{"compound": "wurtzite AlN", "space_group": "P63mc", "system": "Ca on Al's site next to Zn on Al's site, charge 0, spin 1, about C1 symmetry, nucleus: Al with 4 N at 1.86 to 1.90 Å, 1.9 Å from the atom with the most spin, the lower in isotropic coupling's size of 2 such", "method": "PBEsol on HSE06 geometries", "²⁷Al quadrupolar coupling constant [MHz]": 4.66, "net spin within the atom's Voronoi cell [electrons]": -0.002}
{"compound": "am-Ga2O3", "system": "O atom (bonded to 3 Ga; 2.73 Å from the defect) at an O vacancy (charge 0; the missing O was bonded to 3 Ga; nearest metals Ga at 1.6 Å, Ga at 1.7 Å, Ga at 1.8 Å, Ga at 3.2 Å and Ga at 3.4 Å)", "method": "r2SCAN", "remark": "such values missed their lab check; a learned potential made the glass", "¹⁷O QCC (C_Q) [MHz]": 5.53, "asymmetry parameter of the nuclear quadrupole interaction": 0.12}
{"compound": "clean (0001) surface of α-quartz SiO2, reconstructed into siloxane bridges", "system": "Cl atom (in Cl3Hf; bonded to Hf; Cl-Hf 2.37 Å) of the adsorbed product of the step HfCl4 → HfCl3* + Cl*, adsorption density 0.70 nm⁻²", "method": "PBEsol ΔSCF on r²SCAN+rVV10 geometries", "remark": "its lab check passed, but had no case like this; the product may have lower forms", "Cl 2p3/2 BE (vs. E_vac of the adsorbate-free surface, one-point calibration to experiment) [eV]": 204.17}
{"compound": "cubic CoAl", "space_group": "No. 221", "system": "[110] compression with full transverse and shear relaxation", "method": "PBEsol", "compressive true stress σ_true at 12% compressive strain [GPa]": 27.9, "compressive true stress σ_true at 13% compressive strain [GPa]": 27.5, "compressive true stress σ_true at 14% compressive strain [GPa]": 26.4}
{"compound": "bare Mo(110)", "system": "band of the symmetric C-H stretch of CH3 bonded to Si (one mode per cell) at the reacting site after the step SiHMe3 → SiMe3* + H*, 1.1 nm² cell", "method": "rev-vdW-DF2", "remark": "the product may have lower forms", "mean bond length ⟨r⟩ of the stretching bonds [angstrom]": 1.104}
{"compound": "CHF3 adsorbed on GaN(0001), with NH2 on three in four of the top Ga atoms and NH3 on the rest", "system": "coverage 0.95 per nm², intact", "method": "r²SCAN+rVV10", "remark": "the slab has an unscreened polarization field", "Bader charge on the adsorbate (net, positive for electron loss) [e]": -0.02, "E_vac(after adsorption) − E_vac(before adsorption) [eV]": 0.37}
{"compound": "indium gallium oxide (amorphous, 2 In per 1 Ga)", "system": "O atom (bonded to 3 In; 3.11 Å from the defect) at an O vacancy holding one H (charge +1; as H on metal; the missing O was bonded to 2 In and 1 Ga; nearest metals Ga at 1.9 Å, In at 2.1 Å, In at 2.2 Å, In at 3.4 Å and In at 3.6 Å)", "method": "r2SCAN", "remark": "not checked against measurements; a learned potential made the glass; without the cell's charged background, about 0.2 eV higher per unit of positive charge; with the core hole its sign may differ", "O 1s binding energy shift in the initial-state approximation, relative to the O mean in the pristine film [eV]": -0.19, "ΔEB(O 1s, initial state) with respect to the same site in the defect-free cell [eV]": 0.21}
{"compound": "amorphous In-Ga-Zn oxide (In:Ga:Zn = 2:1:1)", "system": "O atom (neighbours Ga at 1.90 Å (which has 4 O), In at 2.11 Å (5 O), In at 2.21 Å (6 O), Zn at 2.25 Å (5 O); 3.72 Å from the defect) at an O vacancy (charge 0; the missing O was bonded to 2 In, 1 Ga and 1 Zn; nearest metals Ga at 2.2 Å, Zn at 2.2 Å, In at 2.3 Å, In at 2.6 Å and In at 3.0 Å)", "method": "r²SCAN with half a core hole", "remark": "such values missed their lab check; a learned potential made the glass; includes a lasting rearrangement of the glass", "chemical shift of the O K absorption edge onset vs. the same atom with the defect absent [eV]": 0.39, "ΔE_centroid (O K-edge XAS, relative to the same atom without the defect) [eV]": -0.08}
{"compound": "ordered Hf0.5Zr0.5O2", "space_group": "No. 7", "system": "carbon incorporated on the oxygen sublattice complexed with carbon incorporated on the oxygen sublattice, polar orthorhombic phase, Hf and Zr in alternate (001) planes, charge +4, at a 4-fold site of O, C1 symmetry, atom: one of the defect's two C, with 1 C, 2 Zr, 2 Hf and 4 O as neighbours", "method": "r2SCAN", "remark": "the structure may be metastable in r2SCAN", "highest single-atom vibrational wavenumber with all other atoms frozen [cm⁻¹]": 1098, "second-highest vibrational wavenumber from the single-atom partial Hessian (all other atoms frozen) [cm⁻¹]": 754, "Einstein wavenumber along the softest principal axis (all other atoms fixed) [cm⁻¹]": 469}
{"compound": "pristine MgO(100)", "system": "one impact of a neutral 50 eV Ar atom, incident along the normal, on a line that passes 1.09 Å from O at the top and 1.11 Å from Mg at the top, slab at 0 K, at the moment of the greatest force on the projectile", "method": "PBEsol on r²SCAN geometries", "remark": "not checked against measurements; one trajectory, not a mean", "potential energy relative to the slab at rest and the projectile at infinity [eV]": 18.46}
{"compound": "rhombohedral Bi2Se3", "system": "iridium incorporated on the bismuth sublattice", "method": "r²SCAN+rVV10 with HSE06 band edges", "remark": "spin-orbit coupling matters here, and is left out; less sure for a partly filled d or f shell; a charge may not be stable; this method missed its lab check", "(+1/0) CTL above the VBM [eV]": 0.07, "(+1/0) CTL below the CBM [eV]": 0.74}
{"compound": "gaseous GeCl2Br2", "system": "name: dibromodichlorogermane", "method": "G0W0@ωB97X-D3(BJ)//ωB97X-D3(BJ)", "remark": "not checked against measurements", "ionisation energy of occupied level 10, counted from the highest, degenerate levels grouped [eV]": 24.9, "ionisation energy of occupied level 11, counted from the highest, degenerate levels grouped [eV]": 25.6, "ionisation energy of occupied level 12, counted from the highest, degenerate levels grouped [eV]": 26.5}